First-principles data

Calculations on a Na substitutional on Sr (Na(Sr)) (8-fold site) in monoclinic Sr₂SiO₄ (1 in 8) with SevenNet-l3i5 (machine-learned potential) yield a substitution energy of 4.41 eV.

Calculations on a neutral N interstitial in Sc6ZnAl5 in Cmmm (36-atom cell, from the pure elements) with DFT-PBEsol yield a defect formation energy of -2.89 eV.

With DFT-HSE06, we obtain for a Ga substitutional on Al (Ga(Al)) in L12 Pt₃Al (1 in 8) a density of states within about 0.4 eV of the Fermi level of 0.493 states/eV per atom.

Calculations on the (10-10) surface of K5CuSb2 in R-3m (8.5 Å film) with DFT-PBEsol yield a surface energy of 0.36 J/m².

With DFT-PBEsol, we obtain for Zn₃CuS₄ in P4̄3m a shear modulus (Hill average) of 24.92 GPa, a Young's modulus (Hill average) of 67.80 GPa, an energy of mixing from ZnS and CuS in the F-43m structure of 48.57 meV/atom, a Poisson's ratio (Hill average) of 0.360, a longitudinal speed of sound in a polycrystal of 5.141 km/s and a transverse speed of sound in a polycrystal of 2.401 km/s.

Calculations on the (010) Ag₃O₄ surface in P2₁/c (9.2 Å film) with DFT-r2SCAN yield a mean distance to the nearest neighbour of 2.012 Å, a distance between the film's outermost nuclei of 7.868 Å and a shortest distance between two atoms of 1.984 Å.

With PBEsol+DMFT, we obtain for Ta₃V₂Ni in Cmmm a largest lasting moment of a d shell in the paramagnet of 0.347 μB, a largest instantaneous moment of a d shell of 1.838 μB and a mass enhancement of the quasiparticles of 1.236.

Calculations on a Ga substitutional on Al (Ga(Al)) (next to 6 Al, 4 Co, 2 Ni and 2 Ru) in Ru₂Co₃NiAl₆ in Pmmm (1 in 12) with DFT-r2SCAN (remark: doubtful) yield a lattice constant a of 2.949 Å, a lattice constant b of 5.767 Å, a lattice constant c of 8.572 Å, a mean distance from the doped site to its 14 nearest neighbours of 2.673 Å and a change in volume per atom of 0.582 %.

Calculations on the (112̄0) Co₃AgCu₃ surface in R3m (3.8 Å film) with DFT-r2SCAN yield a mean distance to the nearest neighbour of 2.392 Å, a distance between the film's outermost nuclei of 3.096 Å and a shortest distance between two atoms of 2.184 Å.

Calculations on the (100) Ti₅MoCu₂ surface in I4/mmm (4.4 Å film) with DFT-r2SCAN yield a density of states within about 0.2 eV of the Fermi level of 1.432 states/eV per atom.

With DFT-r2SCAN, we obtain for the (0001) surface of Au3In3Sn in R-3 (11.3 Å film) a surface energy of 0.49 J/m².

With DFT-r2SCAN, we obtain for the (110) Ta₅Ru surface in P4/mmm (9.1 Å film) a work function of 4.68 eV.